Simulation summary

Calculations on diffusion of the pair of substitutional Al and a vacancy on Si sites along the (211) twin boundary in C11b WSi2 with DFT-r2SCAN (remark: not checked against measurements) yield an E_seg relative to the same defect in bulk WSi₂ (negative = bound) of -1.04 eV.

Calculations on diffusion of the interstitial O along the coincidence interface of tetragonal WSi2(110) with Ta-terminated WC-type TaN(0001) (matched at 4:9 surface cells, rotated by 0.2°, TaN strained by 3.1% and 2.3%) with RPBE (remark: the same calculation in r2SCAN missed its lab check; an idealized interface) yield an E_seg relative to the same defect in bulk WSi₂ (negative = bound) of -3.93 eV.

Calculations on diffusion of the pair of substitutional S and a vacancy on Si sites along the coincidence interface of tetragonal WSi2(110) with N-terminated TiN(111) (matched at 4:9 surface cells, rotated by 0.2°, TiN strained by 1.2% and 0.4%) with DFT-r2SCAN (remark: this method missed its lab check; an idealized interface) yield an E_seg relative to the same defect in bulk WSi₂ (negative = bound) of -1.72 eV.